Within HSE06 hybrid DFT, the point defect N_O in monoclinic zirconia (space group P21/c) (O site with 4 Zr ligands, mean bond length 2.21 Å, net spin moment 1 μB when the charge is 0 and 0 μB when it is -1, metastable geometry at charge 0) (remark: one charge is never the lowest (negative U); such barriers missed their lab check, and real ones can be far lower) is found to have a classical electron capture barrier at charge 0 from the configuration coordinate diagram of 1.37 eV and a Marcus-theory energy barrier to electron capture, initial charge 0 of 1.57 eV. A nearest-neighbor Al_Si–V_O pair in α-quartz silica (space group P3221) (total magnetic moment 1 μB for q = 0 and 0 μB for q = -1) was studied in HSE06 hybrid DFT (remark: one charge is never the lowest (negative U); such barriers missed their lab check, and real ones can be far lower), where its classical electron capture barrier at charge 0 from the configuration coordinate diagram equals 0.53 eV, its Marcus-theory energy barrier to electron capture, initial charge 0 equals 0.68 eV, its classical hole trapping barrier from configuration-coordinate potential energy curves, defect charge -1 before capture equals 0.98 eV and its ΔEb for h⁺ capture (Marcus), initial charge state -1 equals 0.34 eV. A nearest-neighbor Pt_Si–Se_Si pair in Si (silicon) (total magnetic moment 1 μB for q = +1 and 2 μB for q = 0) was studied in HSE06 hybrid DFT (remark: the spin is unsure; from an extrapolated curve; such barriers missed their lab check, and real ones can be far lower), where its classical electron capture barrier at charge +1 from the configuration coordinate diagram equals 0.21 eV and its classical hole trapping barrier from configuration-coordinate potential energy curves, defect charge 0 before capture equals 0.62 eV. Interstitial H next to interstitial O in β-Ga2O3 (space group C2/m) (net spin 1 μB at charge 0 and 0 μB at charge -1, in a metastable form at charge 0) was studied in HISS (remark: one charge is never the lowest (negative U); the host also self-traps holes; from an extrapolated curve; such barriers missed their lab check, and real ones can be far lower), where its classical hole trapping barrier from configuration-coordinate potential energy curves, defect charge -1 before capture equals 0.08 eV. Fe on Si's site in 4H-SiC (space group P63mc) (on the hexagonal site of Si, net spin 5 μB at charge -1 and 4 μB at charge -2) was studied in HISS (remark: such barriers missed their lab check, and real ones can be far lower), where its classical electron capture barrier at charge -1 from the configuration coordinate diagram equals 0.15 eV and its Marcus-theory energy barrier to electron capture, initial charge -1 equals 0.14 eV. Y on Zr's site in HfZrO4 (space group Pc) (net spin 2 μB at charge +1 and 1 μB at charge 0) was studied in HSE06 hybrid DFT (remark: the same atoms are lower as another defect; the host also self-traps holes; such barriers missed their lab check, and real ones can be far lower), where its classical hole trapping barrier from configuration-coordinate potential energy curves, defect charge 0 before capture equals 0.09 eV. Within HISS, Zn on Al's site next to interstitial H in α-Al2O3 (space group R-3c) (net spin 1 μB at charge +1 and 0 μB at charge 0) (remark: the carrier changes its orbital on the way; from an extrapolated curve; such barriers missed their lab check, and real ones can be far lower) is found to have a classical hole trapping barrier from configuration-coordinate potential energy curves, defect charge 0 before capture of 0.03 eV. A nearest-neighbor Fe_Ga–F_i pair in GaN (gallium nitride) (spin state with total moment 3 μB for defect charge +1 and 4 μB for defect charge 0, metastable form of the defect at charge +1) was studied in r2SCAN meta-GGA (remark: the same atoms are lower as another defect; the pair isn't bound at some charges; one charge would lose its carrier to a band; from an extrapolated curve; such barriers missed their lab check, and real ones can be far lower), where its classical electron capture barrier at charge +1 from the configuration coordinate diagram equals 1.98 eV and its ΔEb for h⁺ capture (Marcus), initial charge state 0 equals 0.09 eV. C on O's site next to Sn on Hf's site in monoclinic HfO2 (space group P21/c) (on the O site with 4 Hf neighbours at a mean 2.20 Å, net spin 1 μB at charge -1 and 0 μB at charge -2) was studied in r2SCAN meta-GGA (remark: one charge is never the lowest (negative U); such barriers missed their lab check, and real ones can be far lower), where its classical electron capture barrier at charge -1 from the configuration coordinate diagram equals 0.49 eV and its Marcus-theory energy barrier to electron capture, initial charge -1 equals 0.49 eV. Within HISS, the point defect Fe_Ti in anatase titanium dioxide (space group I41/amd) (total magnetic moment 3 μB for q = +1 and 4 μB for q = 0) (remark: the same atoms are lower as another defect; the host also self-traps holes; from an extrapolated curve; such barriers missed their lab check, and real ones can be far lower) is found to have a classical hole trapping barrier from configuration-coordinate potential energy curves, defect charge 0 before capture of 0.00 eV.